{"compound": "tetragonal Cu2CdO4", "space_group": "#141", "system": "conduction-band electrons", "method": "r²SCAN with spin–orbit coupling", "remark": "The undoped crystal's own electrons and holes change the coefficient by 10 μV/K or more up to 10¹⁸ per cm³ at 600 K and up to 10¹⁹ at 900 K, and the second set's often at heavier doping and lower temperature too. Those values hang on the gap, and on giving electrons and holes the same relaxation time. r2SCAN usually makes a gap too narrow. HSE06 gives these bands a gap of 2.40 eV", "thermopower S with 1e+18 carriers/cm³ at 300 K [μV K⁻¹]": -682, "thermopower S with 1e+19 carriers/cm³ at 300 K [μV K⁻¹]": -483, "thermopower S with 1e+20 carriers/cm³ at 300 K [μV K⁻¹]": -285, "thermopower S with 1e+21 carriers/cm³ at 300 K [μV K⁻¹]": -99}
{"compound": "NiHg4", "space_group": "Im-3m", "system": "electrons", "method": "r²SCAN with spin–orbit coupling", "remark": "The undoped crystal's own electrons and holes change the coefficient by 10 μV/K or more up to 10²¹ per cm³ at 300 K, up to 10²¹ at 600 K and up to 10²¹ at 900 K, and the second set's often at heavier doping and lower temperature too. Those values, of which some even have their sign reversed, hang on the overlap, and on giving electrons and holes the same relaxation time", "thermopower S with 1e+18 carriers/cm³ at 300 K [μV K⁻¹]": 2, "thermopower S with 1e+19 carriers/cm³ at 300 K [μV K⁻¹]": 2, "thermopower S with 1e+20 carriers/cm³ at 300 K [μV K⁻¹]": 2, "thermopower S with 1e+21 carriers/cm³ at 300 K [μV K⁻¹]": 4}
{"compound": "monoclinic silicon disulfide (SiS2)", "space_group": "#14", "system": "conduction-band electrons", "method": "r²SCAN with spin–orbit coupling", "thermopower S with 1e+18 carriers/cm³ at 300 K [μV K⁻¹]": -435, "thermopower S with 1e+19 carriers/cm³ at 300 K [μV K⁻¹]": -243, "thermopower S with 1e+20 carriers/cm³ at 300 K [μV K⁻¹]": -99, "thermopower S with 1e+21 carriers/cm³ at 300 K [μV K⁻¹]": -63}
{"compound": "triclinic Li6Nb2O7", "space_group": "#2", "system": "hole-type charge carriers", "method": "r²SCAN with spin–orbit coupling", "remark": "The undoped crystal's own electrons and holes change the coefficient by 10 μV/K or more up to 10¹⁹ per cm³ at 600 K and up to 10²⁰ at 900 K, and the second set's often at heavier doping and lower temperature too. Those values hang on the gap, and on giving electrons and holes the same relaxation time. r2SCAN usually makes a gap too narrow. HSE06 gives these bands a gap of 1.28 eV", "thermopower S with 1e+18 carriers/cm³ at 300 K [μV K⁻¹]": 668, "thermopower S with 1e+19 carriers/cm³ at 300 K [μV K⁻¹]": 471, "thermopower S with 1e+20 carriers/cm³ at 300 K [μV K⁻¹]": 274, "thermopower S with 1e+21 carriers/cm³ at 300 K [μV K⁻¹]": 98}